DFT results

## ScPd9Ag2 in P4/mmm, gold at the silver position (Au(Ag)), 1 in 8
GGA-PBEsol results
substitution energy: -0.19 eV

## PbSe2 in Pa-3, Cl substituting for Se, 1 in 16
r²SCAN results
substitution energy: -0.96 eV

## MgLa2Al in P4/mmm, silicon at the aluminum position (Si(Al)), 1 in 8
PET-OMat-S (machine-learned potential) results
substitution energy: -0.35 eV

## CaPd2Zn2 in P4/mbm, In substituting for Pd, 1 in 12
HSE results
remark: doubtful
substitution energy: 1.69 eV

## L12 Ni3In, tin at the indium position (Sn(In)), 1 in 8
GGA-PBEsol results
substitution energy: -0.64 eV

## ordered In0.75Ga0.25P0.25Sb0.75 in R3m, tellurium at the phosphorus position (Te(P)), 1 in 4
LDA results
remark: doubtful: it includes the strain energy of another functional's geometry
substitution energy: -0.05 eV

## Ga4NP2As in Cm, tellurium at the phosphorus position (Te(P)) (site 2 of 2), 1 in 8
TM results
remark: doubtful: it includes the strain energy of another functional's geometry
substitution energy: 0.97 eV

## half-Heusler HfIrSb in F-43m, niobium at the hafnium position (Nb(Hf)), 1 in 16
BEEF-vdW results
remark: doubtful: it includes the strain energy of another functional's geometry
substitution energy: 1.98 eV

## PdAgZnIn in F-43m, Au substituting for Zn, 1 in 8
GGA-PBEsol results
remark: doubtful
substitution energy: -0.05 eV

## Ta2NbVN4 in P-6m2, oxygen at the nitrogen position (O(N)) (next to 3 Ta and 3 V), 1 in 16
WC results
remark: doubtful: it includes the strain energy of another functional's geometry
substitution energy: -0.99 eV

## MnAlF5 in Cmcm, copper at the manganese position (Cu(Mn)), 1 in 6
HSE results
remark: doubtful: it includes the strain energy of another functional's geometry
substitution energy: 3.44 eV

## TiSn3S6Se2 in C2, antimony at the selenium position (Sb(Se)), 1 in 4
HSE results
substitution energy: 1.76 eV

## Ni2Zr2Ge3 in P21/m, Au substituting for Ni, 1 in 8
HSE results
substitution energy: 1.21 eV

## breyite (CaSiO3) in P-1, bismuth at the silicon position (Bi(Si)) (site 1 of 3), 1 in 6
GGA-PBEsol results
substitution energy: 7.62 eV

## BaPtAs2O8 in P-3, antimony at the arsenic position (Sb(As)), 1 in 6
r²SCAN results
remark: doubtful
substitution energy: 0.87 eV

## Cu2ZnSiSSe3 in Cm, Ga substituting for Zn, 1 in 4
r²SCAN results
substitution energy: 1.34 eV

## CsSiTe3 in Cc, bismuth at the tellurium position (Bi(Te)) (site 2 of 6), 1 in 24
r²SCAN results
substitution energy: 0.72 eV

## TaSi2 in P3_212, iridium at the silicon position (Ir(Si)), 1 in 18
HSE results
substitution energy: 1.10 eV

## Ba2GeAs2 in P2_1/c, antimony at the germanium position (Sb(Ge)), 1 in 8
HSE results
remark: doubtful: it includes the strain energy of another functional's geometry
substitution energy: 0.59 eV

## La6P5S in C2/m, hafnium at the lanthanum position (Hf(La)) (site 2 of 2), 1 in 18
r²SCAN results
remark: doubtful
substitution energy: 1.83 eV

## Ag2O3 in Fdd2, indium at the silver position (In(Ag)), 1 in 12
HSE results
remark: doubtful: it includes the strain energy of another functional's geometry
substitution energy: -4.16 eV

## ordered GaAs0.25Sb0.75 in P-4m2, lead at the gallium position (Pb(Ga)) (next to 2 As and 2 Sb), 1 in 16
HSE results
remark: doubtful: it includes the strain energy of another functional's geometry
substitution energy: 1.47 eV

## TiNbRu2 in P4/mmm, Ta substituting for Nb, 1 in 8
MACE-MPA-0 (machine-learned potential) results
substitution energy: -0.28 eV

## Nb2Pt9Au in P4/mmm, tantalum at the niobium position (Ta(Nb)), 1 in 8
optPBE-vdW results
remark: doubtful: it includes the strain energy of another functional's geometry
substitution energy: -0.20 eV